Calculated properties

We ran transition-state theory on PBEsol on a single Nb adatom at a close-packed step of Ta(110) (remark: the same calculation in r2SCAN+rVV10 missed its lab check on barriers) and found that its k_hop,down per path (T = 25 °C) is 1.1e-21 s⁻¹, its k_hop,down per path (T = 100 °C) is 6.1e-15 s⁻¹, its k_hop,down per path (T = 250 °C) is 3e-07 s⁻¹ and its k_hop,down per path (T = 400 °C) is 0.0054 s⁻¹.

We ran r2SCAN ΔSCF on r2SCAN+rVV10 geometries on a C atom (in C4H12O4Ti; bonded to 3 H and O; C-O 1.42 Å) of reacted Ti(OMe)4 (turned into C4H13O5Ti (with OH from the slab, on Si)) on Si(100)-(2×1) with every dimer capped by one OH and one H, the OH groups aligned on one side of the row (coverage = 0.85/nm2) (remark: its lab check passed, but had no case like this; the surface is metastable, as it has a lower form; other products may be lower) and found that its C 1s core ionization energy (relative to the vacuum level of the surface with no adsorbate, calibrated using one experimental peak) is 290.66 eV.

When the aqueous cleavage of the Si-O bond of Si(OH)2-O in the ring Si(OH)2O(SiH2O)4 (a cluster model of SiO2) by HF2⁻ with NH4⁺ (microsolvated by 3 additional H2O, c(preassociated etchant) = 1 mol/L, associative path) is calculated with LC-ωPBE-D3(BJ)/SMD//B3LYP-D4 (remark: this method missed its lab check), the activation free energy at 25 °C (largest rise from the reactants or any earlier minimum) is 47.1 kJ/mol and the log10 of the Eyring rate constant per bond (s⁻¹) at 25 °C and 1 M preassociated etchant is 4.5.

When gaseous CoMe(CO)3 (name: tricarbonyl(methyl)cobalt) is calculated with binary-encounter-Bethe (BEB) theory on Hartree-Fock orbitals with an ωB97M-V threshold (remark: not checked against measurements; its ionization threshold is unsure; a ground state's spin is unsure), the k_ion (Maxwellian electrons, kBT = 2 eV) is 3.4e-16 m³/s, the k_ion (Maxwellian electrons, kBT = 3 eV) is 2.3e-15 m³/s and the k_ion (Maxwellian electrons, kBT = 5 eV) is 1.4e-14 m³/s.

We ran HSE on Ba on Hf's site next to a vacancy of O in monoclinic HfO2 [P21/c] (on the O site with 3 Hf neighbours at a mean 2.08 Å, net spin 1 μB at charge -1 and 0 μB at charge -2) (remark: the host also self-traps holes; such values missed their lab check) and found that its emission bandwidth at 0 K for hole capture by a center of charge -2 is 0.48 eV.

We ran ωB97M-V/SMD//B3LYP-D4 on the aqueous cleavage of the Si-N bond of Si(OH)F2-NHSiH3 (a cluster model of silicon nitride) by HO2⁻ (keeping its O-O bond) (3 further explicit waters, etchant at 1 mol/L, associative path) (remark: this method missed its lab check; the change with temperature is unreliable; a deeper minimum may come first, from which it would be higher; ωB97M-V's Si-N barriers are far below those from measured etch rates) and found that its activation free energy at 80 °C (largest rise from the reactants or any earlier minimum) is 45.3 kJ/mol and its log10(k_Eyring/s⁻¹) per bond at 80 °C with 1 mol/L etchant is 6.2.

We ran HSE on the B_{N}–O_{N} center in h-boron nitride (at the measured lattice, charge 0, spin 1/2, about C1 symmetry, nucleus: B with 2 N at 1.45 Å and 1 B at 1.58 Å, 1.58 Å from the atom with the most spin) (remark: in a test radical the isotropic part was over 25% off the all-electron value) and found that its isotropic ¹¹B hyperfine coupling constant is -15.1 MHz and its ¹¹B anisotropic hyperfine constant b (A∥ = a + 2b) is 4.07 MHz.

We ran ωB97M-V//ωB97X-D3(BJ) on the gas-phase dissociative electron attachment e⁻ + Nb(O)HEt2 → Nb(O)HEt + C2H5⁻ (remark: not checked against measurements) and found that its thermodynamic threshold (T = 0 K) is 3.05 eV.

We ran DD-r2SCAN on Cl on C's site next to Ti on Si's site in 4H-SiC [P63mc] (in its lowest form at each charge) (remark: not checked against measurements) and found that its lowest eigenvalue of the elastic dipole tensor in charge state +2, with the Fermi level at the VBM (positive for lattice expansion) is 5.2 eV, its middle eigenvalue of the elastic dipole tensor, charge state +2, EF at the valence band maximum (positive for lattice expansion) is 30.2 eV and its highest principal component of the elastic dipole tensor, P_max (charge state +2, Fermi level at the valence band maximum, positive for expansion of the host) is 32.1 eV.

We ran PBE0-D3(BJ)/SMD//B3LYP-D4 on aqueous Ge-O scission with H3PO4 as the etching species (Ge(OH)3-OGe(OH)3 cluster for GeO2) (explicit solvation by 2 further H2O, 1 mol dm⁻³ etchant, by an associative mechanism) (remark: this method missed its lab check) and found that its activation free energy at 25 °C (largest rise from the reactants or any earlier minimum) is 34.3 kJ/mol and its log10(k_Eyring/s⁻¹) per bond at 25 °C with 1 mol/L etchant is 6.8.

We ran HSE06+rVV10 on r2SCAN+rVV10 geometries on one Bi atom on free-standing pristine monolayer 1T-ZrS2 (remark: not checked against measurements; may not be converged) and found that its Eb for penetration through the sheet, from the most stable site is 3.46 eV.

We ran PBEsol on r2SCAN geometries on vacancy-mediated Re diffusion in trigonal Ni-Al compound Ni2Al3 [P-3m1] (substituting for Al, as a complex with a vacant Al site) (remark: not checked against measurements; the host rearranges differently round the pair and the lone vacancy; in the lowest pair an atom of Ni has filled the Al vacancy and left its own site empty) and found that its Eb(solute–vacancy), with Eb > 0 for attraction is 0.48 eV.

When an O atom (bonded to 1 Ga and 3 Zn; 3.56 Å from the defect) at an O vacancy with one H 4.0 Å away (charge -1; as H on metal; the missing O was bonded to 1 Ga and 2 Zn; the metals nearest to the vacant site are Zn at 1.4 Å, Zn at 1.7 Å, Ga at 2.1 Å, Ga at 3.1 Å and Zn at 3.2 Å) in a-GaZnO (Ga:Zn = 1:2) is calculated with HSE06 on r2SCAN geometries (remark: such values missed their lab check; a learned potential made the glass; metals trap two of the electrons, and in HSE06 such forms are almost never as stable as charge +1), the ¹⁷O NMR quadrupolar coupling parameter C_Q is 2.88 MHz.

When a symmetric Σ5 [001] tilt grain boundary on the (210) plane of CsCl-type RuAl containing Ti in place of Ru (areal solute density 0.84 atoms/nm²) is calculated with GGA-PBEsol (remark: not checked against measurements), the ΔE_seg, most stable site, referenced to the like site in bulk RuAl (negative for binding) is -1.91 eV.

When Cr on Ti's site in rutile TiO2 [P42/mnm] (charge -1, spin 3/2, about D2h symmetry, nucleus: O with 2 Ti at 1.89 to 1.94 Å and 1 Cr at 1.98 Å, 1.98 Å from the atom with the most spin, mean of 4 alike) is calculated with r2SCAN on HSE06 geometries (remark: in a test radical the isotropic part was over 25% off the all-electron value), the ¹⁷O A_iso is 0.83 MHz and the A_dip(¹⁷O) (A∥ = A_iso + 2A_dip) is 0.97 MHz.

We ran LAK on r2SCAN geometries on a Zn atom (bonded to 4 O at 1.94 to 2.03 Å) (the higher in coupling of 2 such) in amorphous Ga-Zn oxide (Ga:Zn = 1:5) (defect-free, quenched sample 5) (remark: such values missed their lab check; a learned potential made the glass) and found that its C_Q(⁶⁷Zn) is 24.3 MHz.